Calculated properties

- amorphous form of In2O3, In atom (neighbours O at 2.07, 2.09, 2.17, 2.18 and 2.30 Å; nearest metal In at 3.14 Å; 5.12 Å from the defect) at an O vacancy with one H 3.3 Å away (charge 0; as H on metal; the missing O was bonded to 3 In; the metals nearest to the vacant site are In at 1.6 Å, In at 2.1 Å, In at 2.4 Å, In at 3.1 Å and In at 3.8 Å): HSE06 on r2SCAN geometries (remark: a learned potential made the glass; this form is never the stable one in HSE06) local s spin magnetization inside the PAW sphere 0.004 electrons, on-site p spin magnetisation within the PAW radius 0.002 electrons, d component of the site-projected spin magnetisation (PAW sphere) 0.001 electrons
- amorphous InGaZnO4 of low density (5.24 g/cm³), In atom (neighbours O at 2.11, 2.12 and 2.20 Å; nearest metal Zn at 2.98 Å; 2.15 Å from the defect) with the most spin in its sphere at an O vacancy holding one H (charge 0; as H on metal; the missing O was bonded to 1 In and 2 Zn; nearest metals Zn at 1.6 Å, Zn at 2.0 Å, In at 2.1 Å, Zn at 3.8 Å and In at 4.0 Å): DFT (r2SCAN) (remark: a learned potential made the glass; it may ionize in a larger cell; this form is never the stable one in HSE06) local s spin magnetization inside the PAW sphere 0.202 electrons, on-site p spin magnetisation within the PAW radius 0.063 electrons, d component of the site-projected spin magnetisation (PAW sphere) -0.003 electrons
- amorphous oxide with a metal composition of In:Ga:Zn = 4:2:3, H atom (neighbours Zn at 1.58 Å (which has 3 O), Ga at 1.79 Å (4 O); nearest O at 2.39 and 2.56 Å) at an O vacancy with one H 3.1 Å away (charge 0; as H on metal; the missing O was bonded to 1 In, 1 Ga and 2 Zn; the metals nearest to the vacant site are Zn at 1.9 Å, In at 2.2 Å, In at 2.4 Å, Ga at 2.7 Å and Ga at 3.4 Å): LAK on r2SCAN geometries (remark: a learned potential made the glass; it may ionize in a larger cell; this form is never the stable one in HSE06) local s spin magnetization inside the PAW sphere 0.005 electrons
- amorphous oxide with a metal composition of In:Ga:Zn = 5:1:6, O atom (neighbours Zn at 1.91 Å (which has 4 O), Zn at 2.06 Å (4 O), Zn at 2.07 Å (4 O), In at 2.14 Å (2 O); 3.1 Å from the defect) at an O vacancy holding one H (charge 0; as H on metal; the missing O was bonded to 2 In and 2 Zn; nearest metals In at 1.6 Å, In at 2.1 Å, Zn at 2.3 Å, Zn at 3.1 Å and Zn at 3.5 Å): DFT (r2SCAN) (remark: a learned potential made the glass; it may ionize in a larger cell; this form is never the stable one in HSE06) local s spin magnetization inside the PAW sphere 0.005 electrons, on-site p spin magnetisation within the PAW radius 0.052 electrons
- amorphous oxide with a metal composition of In:Ga:Zn = 1:1:2, H atom (neighbours Ga at 1.61 Å (which has 3 O), Ga at 1.79 Å (4 O); nearest O at 2.48 and 2.49 Å) at an O vacancy with one H 3.1 Å away (charge 0; as H on metal; the missing O was bonded to 2 Ga and 1 Zn; the metals nearest to the vacant site are In at 1.9 Å, Zn at 2.2 Å, Ga at 2.7 Å, In at 3.0 Å and Ga at 3.1 Å): HSE06 on r2SCAN geometries (remark: a learned potential made the glass; it may ionize in a larger cell; this form is never the stable one in HSE06) local s spin magnetization inside the PAW sphere 0.001 electrons
- amorphous form of Ga2O3, Ga atom (neighbours O at 1.89, 1.90 and 1.93 Å; nearest metal Ga at 2.99 Å; 2.29 Å from the defect) with the most spin in its sphere at an O vacancy holding one H (charge 0; as H on metal; the missing O was bonded to 4 Ga; nearest metals Ga at 1.7 Å, Ga at 2.2 Å, Ga at 2.2 Å, Ga at 2.3 Å and Ga at 3.4 Å): LAK on r2SCAN geometries (remark: a learned potential made the glass; this form is never the stable one in HSE06) local s spin magnetization inside the PAW sphere 0.254 electrons, on-site p spin magnetisation within the PAW radius 0.123 electrons, d component of the site-projected spin magnetisation (PAW sphere) -0.010 electrons
- amorphous In-Ga-Zn oxide (In:Ga:Zn = 1:1:4), Zn atom (neighbours O at 1.88, 1.89 and 1.91 Å; nearest metal Zn at 2.87 Å; 2.3 Å from the defect) at an O vacancy holding one H (charge 0; as H on metal; the missing O was bonded to 1 Ga and 2 Zn; nearest metals Ga at 1.9 Å, Zn at 2.0 Å, Zn at 2.3 Å, In at 2.8 Å and Zn at 3.5 Å): HSE06 on r2SCAN geometries (remark: a learned potential made the glass; it may ionize in a larger cell; this form is never the stable one in HSE06) local s spin magnetization inside the PAW sphere 0.003 electrons, on-site p spin magnetisation within the PAW radius 0.004 electrons, d component of the site-projected spin magnetisation (PAW sphere) 0.002 electrons
- amorphous indium zinc oxide with an atomic In:Zn ratio of 1:5, Zn atom (neighbours O at 1.97, 1.98 and 2.00 Å; nearest metal Zn at 2.81 Å; 1.9 Å from the defect) at an O vacancy with one H 2.0 Å away (charge 0; as H on metal; the missing O was bonded to 4 Zn; the metals nearest to the vacant site are Zn at 1.9 Å, Zn at 1.9 Å, Zn at 2.3 Å, Zn at 2.4 Å and Zn at 3.4 Å): LAK on r2SCAN geometries (remark: a learned potential made the glass; it may ionize in a larger cell; this form is never the stable one in HSE06) local s spin magnetization inside the PAW sphere 0.046 electrons, on-site p spin magnetisation within the PAW radius 0.044 electrons, d component of the site-projected spin magnetisation (PAW sphere) 0.004 electrons
- amorphous indium zinc oxide with an atomic In:Zn ratio of 2:1, In atom (neighbours O at 2.05, 2.08 and 2.13 Å; nearest metal Zn at 3.13 Å; 3.08 Å from the defect) with the most spin in its sphere at an O vacancy holding one H (charge 0; as H on metal; the missing O was bonded to 2 In and 2 Zn; nearest metals Zn at 1.8 Å, Zn at 2.1 Å, In at 2.5 Å, In at 2.8 Å and In at 3.1 Å): LAK on r2SCAN geometries (remark: a learned potential made the glass; it may ionize in a larger cell; this form is never the stable one in HSE06) local s spin magnetization inside the PAW sphere 0.135 electrons, on-site p spin magnetisation within the PAW radius 0.080 electrons, d component of the site-projected spin magnetisation (PAW sphere) 0.003 electrons
- amorphous Ga-Zn oxide (Ga:Zn = 1:5), Zn atom (neighbours O at 1.92, 1.96 and 2.02 Å; nearest metal Zn at 2.76 Å; 4.76 Å from the defect) with the most spin in its sphere at an O vacancy holding one H (charge 0; as H on metal; the missing O was bonded to 4 Zn; nearest metals Zn at 1.8 Å, Zn at 1.9 Å, Zn at 2.1 Å, Zn at 2.4 Å and Zn at 3.6 Å): DFT (r2SCAN) (remark: a learned potential made the glass; this form is never the stable one in HSE06) local s spin magnetization inside the PAW sphere 0.089 electrons, on-site p spin magnetisation within the PAW radius 0.068 electrons, d component of the site-projected spin magnetisation (PAW sphere) -0.003 electrons
- amorphous oxide with a metal composition of In:Ga:Zn = 2:3:1, H atom (neighbours Ga at 1.62 Å (which has 3 O), Ga at 1.98 Å (4 O); nearest O at 2.58 and 2.62 Å) at an O vacancy holding one H (charge 0; as H on metal; the missing O was bonded to 1 In and 2 Ga; nearest metals Ga at 1.8 Å, Ga at 2.0 Å, In at 2.5 Å, In at 2.6 Å and Ga at 3.5 Å): LAK on r2SCAN geometries (remark: a learned potential made the glass; it may ionize in a larger cell; this form is never the stable one in HSE06) local s spin magnetization inside the PAW sphere 0.004 electrons
- amorphous gallium zinc oxide with an atomic Ga:Zn ratio of 1:1, Ga atom (neighbours O at 1.85, 1.89 and 1.93 Å; H at 2.03 Å; nearest metal Zn at 2.95 Å; 1.92 Å from the defect) with the most spin in its sphere at an O vacancy holding one H (charge 0; as H on metal; the missing O was bonded to 3 Ga; nearest metals Ga at 1.9 Å, Ga at 2.0 Å, Ga at 2.4 Å, Zn at 2.9 Å and Zn at 3.4 Å): DFT (r2SCAN) (remark: a learned potential made the glass; it may ionize in a larger cell; this form is never the stable one in HSE06) local s spin magnetization inside the PAW sphere 0.157 electrons, on-site p spin magnetisation within the PAW radius 0.091 electrons, d component of the site-projected spin magnetisation (PAW sphere) -0.002 electrons
- amorphous oxide with a metal composition of In:Ga:Zn = 5:1:3, In atom (neighbours O at 2.15, 2.16, 2.16, 2.19 and 2.21 Å; nearest metal In at 3.25 Å; 4.23 Å from the defect) at an O vacancy holding one H (charge 0; as H on metal; the missing O was bonded to 2 In and 2 Zn; nearest metals Zn at 2.0 Å, In at 2.1 Å, In at 2.1 Å, Zn at 3.2 Å and Zn at 3.5 Å): HSE06 on r2SCAN geometries (remark: a learned potential made the glass; it may ionize in a larger cell; this form is never the stable one in HSE06) local s spin magnetization inside the PAW sphere 0.002 electrons, on-site p spin magnetisation within the PAW radius 0.000 electrons, d component of the site-projected spin magnetisation (PAW sphere) 0.000 electrons
- amorphous gallium zinc oxide with an atomic Ga:Zn ratio of 2:1, O atom (neighbours Ga at 1.86 Å (which has 4 O), Ga at 1.89 Å (5 O), Ga at 1.99 Å (4 O); 2.48 Å from the defect) at an O vacancy (charge +1; the missing O was bonded to 2 Ga and 1 Zn; nearest metals Ga at 1.6 Å, Zn at 1.8 Å, Ga at 3.1 Å, Zn at 3.3 Å and Ga at 3.5 Å): DFT (r2SCAN) (remark: a learned potential made the glass; this form is never the stable one in HSE06) local s spin magnetization inside the PAW sphere 0.014 electrons, on-site p spin magnetisation within the PAW radius 0.076 electrons
- amorphous In-Ga-Zn oxide (In:Ga:Zn = 1:3:2), Zn atom (neighbours O at 1.97, 2.00 and 2.01 Å; nearest metal Ga at 2.65 Å; 1.93 Å from the defect) at an O vacancy with one H 4.2 Å away (charge 0; as H on metal; the missing O was bonded to 2 In and 1 Ga; the metals nearest to the vacant site are Ga at 1.9 Å, Zn at 1.9 Å, Zn at 2.3 Å, In at 3.1 Å and Ga at 3.8 Å): HSE06 on r2SCAN geometries (remark: a learned potential made the glass; this form is never the stable one in HSE06) local s spin magnetization inside the PAW sphere 0.051 electrons, on-site p spin magnetisation within the PAW radius 0.042 electrons, d component of the site-projected spin magnetisation (PAW sphere) 0.005 electrons
- amorphous indium zinc oxide with an atomic In:Zn ratio of 1:1, H atom (neighbours Zn at 1.68 Å (which has 3 O), In at 2.04 Å (5 O); nearest O at 2.72 and 2.87 Å) at an O vacancy holding one H (charge 0; as H on metal; the missing O was bonded to 2 In and 1 Zn; nearest metals Zn at 1.9 Å, In at 2.1 Å, In at 2.9 Å, In at 3.2 Å and In at 3.4 Å): DFT (r2SCAN) (remark: a learned potential made the glass; it may ionize in a larger cell; this form is never the stable one in HSE06) local s spin magnetization inside the PAW sphere 0.014 electrons
- amorphous In-Ga oxide (In:Ga = 2:1), Ga atom (neighbours O at 1.82, 1.87, 1.94 and 1.99 Å; nearest metal Ga at 2.91 Å; 2.08 Å from the defect) at an O vacancy with one H 2.7 Å away (charge 0; as H on metal; the missing O was bonded to 2 In and 2 Ga; the metals nearest to the vacant site are In at 1.9 Å, Ga at 2.1 Å, In at 2.2 Å, Ga at 2.5 Å and Ga at 3.6 Å): LAK on r2SCAN geometries (remark: a learned potential made the glass; this form is never the stable one in HSE06) local s spin magnetization inside the PAW sphere 0.031 electrons, on-site p spin magnetisation within the PAW radius 0.044 electrons, d component of the site-projected spin magnetisation (PAW sphere) 0.011 electrons